PBEsol run on VGe2 (vanadium digermanide) in I4/mmm finished: reflectance at 589 nm = 55.47 %, refractive index at 589 nm = 4.785, refractive index at 193 nm = 1.239, extinction coefficient at 193 nm = 3.332